HSE06 ΔSCF on r2SCAN geometries run on wurtzite gallium nitride, As-As pair (As_N–As_N), charge 0, atom: As with 4 Ga at 2.24 to 2.27 Å, part of the defect (remark: such values missed their lab check) finished: core-level As 3d binding-energy shift (relative to As on Ga's site at charge +2) = -5.17 eV
PBEsol on r2SCAN geometries run on clean Si(100) surface with the p(2×2) buckled-dimer reconstruction, one impact of a neutral 50 eV Ar atom, incident at 30° from the normal, on a line that passes 0.40 Å from Si 0.7 Å below the top and 1.33 Å from Si 1.4 Å below the top, slab at 0 K, at the moment of the greatest force on the projectile (remark: not checked against measurements; one trajectory, not a mean) finished: potential energy (relative to the slab at rest and the projectile far away) = 20.07 eV
harmonic transition-state theory on r2SCAN+rVV10//rev-vdW-DF2 run on elementary step CH2N* → HCN* + H* at the Ni/Si-terminated (111) surface of NiSi (remark: the same calculation in rev-vdW-DF2 missed its lab check on barriers) finished: log10 of the forward rate constant in s⁻¹ (200 °C) = -1.1, log10 of the forward rate constant in s⁻¹ (300 °C) = 1.4, log10 of the forward rate constant in s⁻¹ (400 °C) = 3.2, log10 of the backward rate constant in s⁻¹ (300 °C, per site at unit coverages) = -0.7
ωB97M-V//ωB97X-D3(BJ) run on gas-phase ligand exchange between MoF6 and SiH2Cl2 to form MoClF5 and SiH2ClF finished: Eckart tunneling factor at the highest transition state (100 °C) = 1, Eckart tunneling factor at the highest transition state (200 °C) = 1, Eckart tunneling factor at the highest transition state (300 °C) = 1, Eckart tunneling factor at the highest transition state (400 °C) = 1
PBE0-D3(BJ)/SMD//B3LYP-D4 with no outer waters run on aqueous conversion of [Cu(C3H4N2)2(H2O)4]²⁺ (octahedral, doublet, ligand bound by 2 ring N, protonated at ring N ×2) to [Cu(C3H4N2)2(H2O)3]²⁺ (square pyramidal, doublet, ligand bound by 2 ring N, protonated at ring N ×2), balanced by liquid water; ligand, in any protonation state: imidazole (remark: not checked against measurements) finished: standard Gibbs energy change at 25 °C = -2.5 kJ/mol
harmonic transition-state theory on rev-vdW-DF2 run on elementary step NH3* → NH2* + H* on the Si-terminated (210) surface of HfSi (cell with b < c < a) (remark: this method missed its lab check on barriers) finished: log10 of the forward rate constant in s⁻¹ (200 °C) = 1.7, log10 of the forward rate constant in s⁻¹ (300 °C) = 3.5, log10 of the forward rate constant in s⁻¹ (400 °C) = 4.8, log10 of the backward rate constant in s⁻¹ (300 °C, per site at unit coverages) = 5.5, log10 of the reaction probability per collision from the gas (300 °C) = -0.9
DFT (r2SCAN) run on a-In–Ga–Zn–O with cation ratio In:Ga:Zn = 3:1:2, In atom (neighbours O at 2.02, 2.07, 2.08, 2.22 and 2.33 Å; nearest metal Zn at 2.99 Å; 2.72 Å from the defect) at interstitial H (charge +1; as a hydroxyl; nearest metals In at 2.6 Å, In at 2.7 Å, In at 2.7 Å, Zn at 2.9 Å and Ga at 3.0 Å) (remark: such values missed their lab check, which had only other elements; a learned potential made the glass; the structure isn't a minimum in HSE06) finished: quadrupole coupling C_Q of ¹¹⁵In = 195 MHz, field-gradient asymmetry η = 0.70
r2SCAN+rVV10 run on monoclinic (P21/c) Hf0.5Zr0.5O2 with Sn on 37.5% of the cation sites, stress-free, one quasi-random Sn12Hf10Zr10O64 cell (remark: not checked against measurements; the monoclinic phase is strongly distorted) finished: shortest edge of the pseudocubic cell = 5.026 Å, middle edge of the pseudocubic cell = 5.141 Å, longest edge of the pseudocubic cell = 5.472 Å
PBE0-D3(BJ) run on gas-phase reaction ReCp(CO)2(thf) → ReCp(CO)(thf) + CO, thf: tetrahydrofuran (remark: not checked against measurements) finished: bond dissociation enthalpy at 298 K = 272.2 kJ/mol, reaction entropy at 298 K and 1 bar = 157 J/(mol K)
DFT (r2SCAN) run on a-In–Ga–Zn–O with cation ratio In:Ga:Zn = 5:1:6, O atom (bonded to 2 In and 2 Zn; 2.79 Å from the defect) at interstitial H (charge -1; as H on metal; nearest metals Zn at 1.9 Å, In at 2.0 Å, In at 2.2 Å, Zn at 3.2 Å and Ga at 3.3 Å) (remark: such values missed their lab check; a learned potential made the glass; usually not the lowest form at this charge) finished: quadrupole coupling C_Q of ¹⁷O = 2.42 MHz, field-gradient asymmetry η = 0.77
hybrid DFT (HSE06) run on 3C-SiC (space group F-43m), Cu on Si's site (remark: this method missed its lab check on levels) finished: zero phonon line (hole capture at charge -1) = 1.37 eV, relaxation energy (hole capture at charge -1) = 0.26 eV, mean phonon energy (hole capture at charge -1) = 77 meV, lower bound on the Huang Rhys factor (hole capture at charge -1) = 3.4, classical barrier to nonradiative capture (hole capture at charge -1) = 1.20 eV, emission peak if radiative (hole capture at charge -1) = 1.12 eV
RPBE//r2SCAN+rVV10 run on bare TiC(100), etch step NF3(g) → F (on 1 Ti) + NF2 (on 1 Ti) (NF3 breaking its N-F bond), 1.21 nm² cell (remark: not checked against measurements; the path was followed in a higher electronic state) finished: reaction energy (from the separated reactants to the product) = -1.33 eV